Simulation summary

Within DFT-HSE06, migration of the N_As–V_As pair in zinc-blende AlAs (space group F-43m) (path: the lowest for long-range travel, charge -1) (remark: not checked against measurements) is found to have a migration energy barrier of 2.28 eV, a migration volume ΔVm = ∂Em/∂P of 0.3 Å³, a dE_m/dε for in-plane biaxial strain, (001) plane (ε > 0 in tension, min. over orientations) of -197 meV/%, a highest slope of migration energy vs. tensile biaxial strain in the (001) plane among hop orientations of 219 meV/%, a (∂Em/∂ε)_min over orientations, uniaxial stress along [110], tension positive of -135 meV/% and an upper limit over orientations of the slope of hopping barrier versus tensile strain, uniaxial loading along [110] of 126 meV/%.

A Zn atom (neighbours O at 1.88, 1.92, 2.00 and 2.06 Å; nearest metal Zn at 3.00 Å; 3.07 Å from the defect) at interstitial H (charge +1; as a hydroxyl; nearest metals Zn at 2.3 Å, Ga at 2.5 Å, Zn at 2.5 Å, In at 2.7 Å and Ga at 2.9 Å) in non-crystalline In–Ga–Zn oxide with [In]:[Ga]:[Zn] = 2:1:2 was studied in LAK ΔSCF on r2SCAN geometries (remark: not checked against measurements; a learned potential made the glass; without the cell's charged background, about 0.2 eV higher per unit of positive charge), where its XPS chemical shift ΔEb of the Zn 2p level relative to its mean in the defect-free film equals -0.13 eV.

Within DFT-r2SCAN, an O atom (bonded to 2 In and 1 Ga; 2.89 Å from the defect) at an O vacancy with one H 2.1 Å away (charge -1; as H on metal; the missing O was bonded to 3 Ga; the metals nearest to the vacant site are Ga at 1.7 Å, In at 1.7 Å, Ga at 2.7 Å, Ga at 3.3 Å and Ga at 3.4 Å) in amorphous In-Ga-O with In:Ga = 1:1 (remark: such values missed their lab check; a learned potential made the glass; metals trap two of the electrons, and in HSE06 such forms are almost never as stable as charge +1; includes a lasting rearrangement of the glass) is found to have a ¹⁷O C_Q of 5.50 MHz and an electric-field-gradient (EFG) asymmetry η of 0.17.

The reaction Co* + NbCl5(g) → [1 Nb in Co's place, with 3 Cl adsorbed]* + CoCl2(g) at a top Co atom (originally bonded to 5 O) on bare CoO(100) (1.42 nm² cell) was studied in RPBE//r2SCAN+rVV10 (remark: not checked against measurements), where its ΔE_rxn of the conversion equals -2.08 eV.

the wurtzite polymorph of Al0.67Sc0.33N with As substituting for 2.08 of every 100 anions (0 GPa, one Al32Sc16N47As quasirandom supercell, spatially uniform +P to −P switching through P6_3/mmc) was studied in DFT-r2SCAN (remark: not checked against measurements), where its switching barrier Eb equals 136.5 meV per formula unit, its energy of the switched state referenced to the as-built state, dopants staying on the same sites equals 14.3 meV per formula unit and its switched charge density along c divided by two (Ps) equals 107.6 μC cm⁻².

Within ωB97M-V//r2SCAN+rVV10, the reaction Hf(CH3COO)3* + F* + CH3COOH(g) → Hf(CH3COO)4* + HF(g) at a top Hf atom (originally bonded to 6 F; already out on the surface, 6.3 Å from its lattice site) on fluorinated monoclinic HfO2(-111), with 18.3 F per nm² (in a rebuilt form of the surface, 1.31 nm² cell) (remark: not checked against measurements; crowded by its periodic images; includes a rearrangement of the surface; the surface has many rebuilt forms, and lower ones may exist; the surface is metastable, as it has a lower form) is found to have a reaction energy of ligand uptake of -0.32 eV.

The band of the S-H stretch of weakly hydrogen-bonded SH bonded to Zn (one mode per cell) on sphalerite-type ZnS(110) with a 2:1 mix of molecular and dissociated (SH + H) H2S, totaling one molecule per surface Zn (supercell cross-section 1.2 nm²) was studied in r2SCAN+rVV10 (remark: not checked against measurements), where its infrared intensity I⊥ (per cell, field perpendicular to the surface plane) equals 6.3 km/mol.

Within optB86b-vdW on r2SCAN geometries, Ca migration by the vacancy mechanism in Rh (space group Fm-3m) (on Rh's site, paired with a vacancy of Rh) (remark: not checked against measurements) is found to have a migration barrier in all three dimensions of 1.82 eV, a peak energy of the highest impurity–vacancy exchange step, measured from the most strongly bound impurity–vacancy pair of 0.33 eV and an impurity–vacancy binding energy (positive if attractive) of 0.48 eV.